formula & symmetry & functional & remark & result \\
\hline
Pr3Co11B4 & P6/mmm & r2SCAN & 4f moments left out & log moment slope with log volume 1.78; hydrostatic bulk modulus 163 GPa \\
KSc2InS4 & P-6m2 & r2SCAN & - & electron density of states mass 2.1 m_e; effective density of conduction states at 300 K 7.7e+19 per cm³; distance to the next conduction band 0.02 eV; hole mass 0.83 m_e; hole density of states mass 1.7 m_e; effective density of valence states at 300 K 5.5e+19 per cm³ \\
CoIr4Ga5 & P4/mmm & r2SCAN & - & states at the Fermi level per eV per atom of its element (Co 3d) 0.34; states at the Fermi level per eV per atom of its element (Ir 5d) 0.20; states at the Fermi level per eV per atom of its element (Ga 4s) 0.043; states at the Fermi level per eV per atom of its element (Ga 4p) 0.074 \\
Ni4Ta2O9 & P-3c1 & HSE06 & - & sizes of the largest moments within atomic spheres (Ni) 1.72 μB \\
Ti3PS3 & I4_132 & r2SCAN & - & nearest neighbours (Ti–P) 2.42 Å; nearest neighbours (Ti–S) 2.46 Å \\
CuMnOSe & P4/nmm & r2SCAN & - & log moment slope with log volume 0.06; hydrostatic bulk modulus 27.7 GPa \\
BaZnAl & P-6m2 & r2SCAN & - & plasma frequency 4.37 eV; rms Fermi velocity 5.67 ×10⁵ m/s; resistivity times mean free path 16.4 ×10⁻¹⁶ Ω m²; lowest plasma frequency 1.81 eV; highest plasma frequency 5.20 eV; resistivity times mean free path along best axis 12.0 ×10⁻¹⁶ Ω m² \\
GdScO3 & Pnma & r2SCAN & - & electrons per atom (filled shells, Gd 5d) 1.2; band centre from the valence band top (filled shells, Gd 5d) -2.19 eV; electrons per atom (filled shells, Gd 4f) 7.1; band centre from the valence band top (filled shells, Gd 4f) -2.21 eV; electrons per atom (filled shells, Sc 3d) 1.2; band centre from the valence band top (filled shells, Sc 3d) -2.21 eV \\